Q: What does PBEsol give for a Br atom occupying a S lattice site (3-fold site) in a sheet of Bi2S3 (1 in every 18 substituted) (remark: doubtful)?
A: The WF is 4.28 eV.

Q: What does LDA give for a slab cut parallel to the (010) plane of ordered Mg0.25Zn0.75O (approximately 8 Å in thickness, {110}-oriented with respect to the parent tetragonal axes)?
A: The ionization potential (IP) is 6.13 eV.

Q: What does PBEsol give for the HfVO4 (001) surface in P2_1, monoclinic (14.9 Å thin film)?
A: The surface energy per unit area is 2.46 J m⁻².

Task: estimate the r2SCAN result for YInAlN3 in Cm.
Answer: calculated bandgap energy 2.46 eV

Q: What does PBE+D3 give for luzonite-type In0.75Ga0.25As in P-43m, cubic?
A: The mean atomic volume is 27.4 A^3/atom.

Task: estimate the LDA result for ordered Ge0.75Sn0.25 in P-4m2, tetragonal.
Answer: density of states within about 0.4 eV of the Fermi energy 0.073 states/eV per atom

Task: estimate the r²SCAN+rVV10 result for a Bi atom occupying a Te lattice site (site 3 of 3) in Mo4S3Se2Te3 in Cm, monoclinic (1 in every 6 substituted) (remark: doubtful: it includes the strain energy of another functional's geometry).
Answer: substitution energy E_sub 1.32 eV

Task: estimate the PBE result for a neutral S-on-Mo antisite in MoVS3Te in P3m1, trigonal (24-atom supercell).
Answer: density of states within about 0.4 eV of the Fermi energy 0.427 states/eV per atom, spin polarisation in the vicinity of the Fermi level -24.95 %, net spin magnetic moment per cell 2.455 Bohr magnetons and largest on-site spin moment 0.613 Bohr magnetons

Q: What does PBE give for the (111) surface of diamond-cubic Ge in Fd-3m (9.9 Å film, hydrogen-capped)?
A: The electron affinity (EA) is 3.71 eV.

Task: estimate the HSE06 result for a neutral S vacancy in Mo2STe3 in P3m1 (24-atom cell) (remark: doubtful: the moment doesn't fit the electron count, so bands are partly filled on this k-mesh).
Answer: calculated electronic gap between occupied and empty levels 0.000 eV, net spin magnetic moment per cell 0.500 Bohr magnetons and largest on-site spin moment 0.429 Bohr magnetons

Q: What does PBE give for a two-dimensional crystal of TaNbW2S8?
A: The formation enthalpy is -0.94 eV/atom.

Task: estimate the PBEsol result for the ordered Cd0.5Zn0.5Se (11-20) surface in R3m, rhombohedral (4.1 Å thin film).
Answer: surface energy per unit area 0.28 J m⁻²